Calculated properties

[SevenNet-0 (machine-learned potential)] tetragonal CoMg2MnN2Ni4 [I4/mmm, tetragonal] (remark: not the ground state): bulk modulus = 141 GPa
[DFT-PBEsol] monoclinic Hg2S6SeZn5 [Cm, monoclinic]: bulk modulus = 70 GPa
[MACE-MPA-0 (machine-learned potential)] tetragonal C3HfTi2 [I4/mmm, tetragonal]: bulk modulus = 244 GPa
[DFT-PBEsol] orthorhombic CsKS2 [Imm2, orthorhombic]: bulk modulus = 14 GPa
[DFT-r2SCAN] tetragonal AuCu2Y3 [P4/mmm, tetragonal]: bulk modulus = 80 GPa
[PET-MAD-S 1.6 (machine-learned potential)] monoclinic AgAl4Ti3 [P2/m, monoclinic]: bulk modulus = 107 GPa
[EAM (force field)] rhombohedral AgCu3 [R-3m, rhombohedral]: bulk modulus = 144 GPa
[DFT-PBEsol] rhombohedral LuNaPo2 [R-3m, rhombohedral]: bulk modulus = 30 GPa
[DFT-PBEsol] orthorhombic AsGaIn4P4 [Imm2, orthorhombic]: bulk modulus = 67 GPa
[PET-OMAD-S (machine-learned potential)] trigonal CaCu2Ge2Y [P-3m1, trigonal]: bulk modulus = 70 GPa
[DFT-PBEsol] orthorhombic ClF3PdRb2 [Amm2, orthorhombic]: bulk modulus = 18 GPa
[MACE-MPA-0 (machine-learned potential)] monoclinic CaPb2S2SnTe2 [P2/m, monoclinic]: bulk modulus = 42 GPa